Simulation summary

vdW-DF-cx gives Ni3Ir2Co5 in P3m1 (on the lattice of Ru3Ir2Co5) a density of states within about 0.2 eV of the Fermi level of 1.341 states/eV per atom, a spin polarisation near the Fermi level of -34.72 % and a largest spin moment on one atom of 1.723 μB. DFT (PBEsol) gives Mn4Pt2Pd2CoNi3 in I4mm, #107 (on the lattice of Mn4Fe2Pd2CoNi3) a mean distance to the nearest neighbour of 2.472 Å and a mean distance from the Pt site to its 13 nearest neighbours of 2.726 Å. SCAN+rVV10 predicts that W2VS5Te in P3m1, #156 (on the lattice of W2ZrS5Te) has a net moment of 0.12 μB per atom. DFT-LDA predicts that RbIBr2 (rubidium dibromoiodate) in R-3m, #166 (+1.2% uniaxial strain along [0001]) has a hole mass (harmonic mean over directions) of 1.576 m_e, an energy relative to the unstrained cell of 0.194 meV/atom and a uniaxial stress, positive in tension of 0.102 GPa.